## amorphous oxide of In and Zn in the atomic ratio 1:5, Zn atom (bonded to 4 O; 3.62 Å from the defect) at an O vacancy (charge 0; the missing O was bonded to 4 Zn; nearest metals Zn at 1.4 Å, Zn at 1.7 Å, Zn at 2.1 Å, Zn at 2.5 Å and Zn at 3.6 Å)
r2SCAN meta-GGA results
remark: not checked against measurements; a learned potential made the glass; with the core hole its sign may differ
initial-state ΔBE(Zn 1s) vs. the Zn mean in the defect-free film: 0.25 eV
defect-induced initial-state shift in the Zn 1s binding energy of the same atom: -0.02 eV

## reduced-density amorphous InGaZnO4 (ρ = 4.75 g cm⁻³), O atom (of a hydroxyl; neighbours Ga at 1.92 Å (which has 4 O), In at 2.21 Å (5 O); H at 0.992 Å; 0.99 Å from the defect) at interstitial H (charge -1; as a hydroxyl; nearest metals Ga at 2.5 Å, Zn at 2.7 Å, In at 2.8 Å, In at 3.1 Å and In at 3.1 Å)
HSE06 on r2SCAN geometries results
remark: such values missed their lab check; a learned potential made the glass; metals trap two of the electrons, and in HSE06 such forms are almost never as stable as charge +1; includes a lasting rearrangement of the glass
oxygen-17 quadrupolar coupling C_Q: 6.58 MHz
EFG asymmetry parameter η: 0.61

## SiH4 adsorbed on the clean α-Al2O3(0001) surface, 0.73 intact molecules per nm²
RPA+rSE@PBEsol//r2SCAN+rVV10 results
remark: not checked against measurements; at best metastable, as a reacted form is lower in r2SCAN+rVV10
adsorption energy E_ads (negative = exothermic): -0.52 eV

## gas-phase reaction [Ga(SiH3)3]2 → 2 Ga(SiH3)3
a collision-limit estimate on CCSD(T)//PBE0-D3(BJ) results
remark: not checked against measurements
upper-limit estimate of log10(k∞ / s⁻¹) at T = 200 °C: 11.1
upper-limit estimate of log10(k∞ / s⁻¹) at T = 300 °C: 12.9

## adsorbed N atom on NiSi(111) with mixed Ni–Si termination, axes b < a < c, the most weakly bound atom of an adsorbed layer of 10.4 N atoms/nm² (8 per cell), with the others left on the surface, most stable site
rev-vdW-DF2 results
h_N above the clean-surface top atomic plane: 0.76 Å
minimum N–Si interatomic distance: 1.71 Å
minimum N–Ni interatomic distance: 1.91 Å
distance from N to its nearest N neighbor in the adlayer: 2.77 Å
AIM atomic charge q_N: -1.91 e

## Ti-alloyed polar Pca2₁ Hf0.5Zr0.5O2 with Ti on 6.25% of cation sites, film constrained in plane to the (001) net of the polar phase, biaxially strained by -1%, own lowest-energy orientation, alloy modeled by one Hf15Zr15Ti2O64 SQS
DFT (PBEsol) results
remark: not checked against measurements
energy relative to the polar o-phase (Pca2_1) film: 0.0 meV per formula unit

## W(110) (clean surface), C atom (in C4H4; bonded to H and C, and to 2 W of the surface) of reacted thiophene (split into C4H4 (on W) and S (on W)), θ = 0.88 nm⁻²
PBEsol ΔSCF on r2SCAN+rVV10 geometries results
remark: its lab check passed, but had no case like this; other products may be lower
C 1s core-electron binding energy (CEBE) from EF on a scale anchored to one measured line: 283.07 eV

## gas-phase reaction NH3 + Si(OCH3)(OSiH3)3 → Si(OH)(OSiH3)3 + CH3NH2, second reactant: a molecular model of a methoxy group; surface modeled: silica
ωB97X-D3(BJ) results
distance between the newly bonded H and O atoms in the first product: 0.96 Å
Mayer bond order of the new H-O bond in the first product: 0.93
C–N internuclear separation for the new bond in the second-listed product: 1.46 Å
second-product Mayer bond order for the newly created C–N bond: 1.05
C Hirshfeld charge (product 2): -0.08 e

## electron-impact polar dissociation of Mo(OH) gas to OH⁻ + Mo⁺
r2SCAN-D4//ωB97X-D3(BJ) results
remark: not checked against measurements
Eth (thermochemical, 0 K): 9.40 eV

## gaseous MnMe(CO)3⁻, doublet, anion of: tricarbonyl(methyl)manganese
ωB97X-D3(BJ) results
Hirshfeld charge on Mn: 0.00 e
Hirshfeld charge of the methyl ligand: -0.33 e
lowest CO ligand charge (Hirshfeld): -0.24 e
most positive Hirshfeld charge on a single CO ligand: -0.22 e
net Hirshfeld spin population at the Mn site: 0.90
Hirshfeld spin population on the methyl ligand: 0.04

## Rh(CH2CHCH2)2 on Rh(211)
RPBE//rev-vdW-DF2 results
remark: the same calculation in rev-vdW-DF2 missed its lab check
formation energy with Rh(s), CH4(g) and H2(g) as reference states: 5.97 eV

## β-Si3N4 (P63/m), Ti on Si's site next to interstitial H, charge -2, spin 1/2, about Cs symmetry, nucleus: Ti with 1 H at 1.78 Å and 4 N at 1.93 to 2.07 Å, part of the defect and with the most spin
r2SCAN on HSE06 geometries results
spin-up minus spin-down electron count in the atom's Voronoi cell: 0.803 electrons